Compound	System	Functional	Remark	XPS chemical shift of Ti 2p3/2 from the substrate component [eV]
clean C54-TiSi2(001)	surface Ti atom (bonded to 8 Si, and to Cl and Si of the adsorbate; 0.1 Å above the adsorbate-free surface's top heavy atom; one of 2 alike) beside reacted Si2Cl6 (split into Cl2Si2 (on Si and Ti), 3 × Cl (on Ti) and Cl (on Si and Ti)), 0.64 nm⁻² coverage	PBEsol ΔSCF on r2SCAN+rVV10 geometries	its lab check passed, but had no case like this; the thin slab distorts; the surface is metastable, as it has a lower form; other products may be lower	0.74
clean TiN(100) surface	surface Ti atom (bonded to 5 N, and to C of the adsorbate; 0.1 Å below the adsorbate-free surface's top heavy atom) beside intact adsorbed GaMe3, 0.86 nm⁻² coverage	RPBE ΔSCF on r2SCAN+rVV10 geometries	its lab check passed, but had no case like this	0.06